Calculated properties

IrCaNa2Cl8 in #10
functional: r2SCAN+rVV10
energy above the ground-state hull: 72 meV/atom
atomization energy per atom: 3.52 eV per atom
density: 3.15 g/cc
formation enthalpy with spin-orbit coupling: -1.654 eV per atom
cohesion energy calculated with SO coupling: 3.45 eV per atom

AlRbBr6 in #1
functional: r2SCAN+rVV10
mean atoms-in-molecules (AIM) basin volume for Rb: 29.4 Å³
mean atoms-in-molecules (AIM) basin volume for Al: 5.3 Å³
mean atoms-in-molecules (AIM) basin volume for Br: 39.0 Å³

C9H9BrO in #14
functional: r2SCAN+rVV10
mean net atomic charge of C from Bader analysis: 0.03 e
mean net atomic charge of H from Bader analysis: 0.12 e
mean net atomic charge of O from Bader analysis: -1.22 e
mean net atomic charge of Br from Bader analysis: -0.19 e

TaRuRh2 in P4/mmm
functional: DFT-r2SCAN
Ta 5d partial density of states at the Fermi level per eV per Ta atom: 0.32
Ru 4d partial density of states at the Fermi level per eV per Ru atom: 1.24
Rh 4d partial density of states at the Fermi level per eV per Rh atom: 0.53

MgVCo2 in P4/mmm
functional: DFT-r2SCAN
color coordinate L*: 80
color coordinate a*: 4
CIELAB b* (+ yellow, − blue): -2
metric chroma C*_ab: 5

InZr2HfC in #123
functional: DFT-r2SCAN
electric field gradient (EFG) V_zz at hafnium nuclei: -58.7 ×10²¹ V/m²
electric field gradient asymmetry η at the hafnium nucleus: 0.00
magnitude of C_Q(Hf): 4782 MHz
highest zero-field quadrupole resonance frequency of the Hf nuclei: 1025 MHz
electric field gradient (EFG) V_zz at zirconium nuclei: -22.6 ×10²¹ V/m²
electric field gradient asymmetry η at the zirconium nucleus: 0.03

PbBrCl in #166
functional: r2SCAN+rVV10
magnitude of C_Q(Cl): 5.47 MHz
highest zero-field quadrupole resonance frequency of the Cl nuclei: 2.73 MHz

BiMn(AsO4)2 in I-4m2
functional: r2SCAN+U
logarithmic volume derivative of the magnetic moment: 0.38
bulk modulus B: 112 GPa

PdIn6Ge2 in P-62m
functional: DFT-r2SCAN
formation energy: -0.07 eV per atom

TlMnSe2 in R-3m
functional: DFT-r2SCAN
magnetisation μ_0M: 0.49 T
P(E_F): 87 %

CuMgLa2 in #123
functional: DFT-r2SCAN
electric field gradient (EFG) V_zz at lanthanum nuclei: 3.22 ×10²¹ V/m²
electric field gradient asymmetry η at the lanthanum nucleus: 0.00
magnitude of C_Q(La): 16.0 MHz
highest zero-field quadrupole resonance frequency of the La nuclei: 3.43 MHz
electric field gradient (EFG) V_zz at magnesium nuclei: 0.13 ×10²¹ V/m²
electric field gradient asymmetry η at the magnesium nucleus: 0.00

NbBaF6 in #166
functional: DFT-r2SCAN
magnitude of C_Q(Nb): 143 MHz
highest zero-field quadrupole resonance frequency of the Nb nuclei: 23.8 MHz
electric field gradient (EFG) V_zz at fluorine nuclei: 4.53 ×10²¹ V/m²
electric field gradient asymmetry η at the fluorine nucleus: 0.04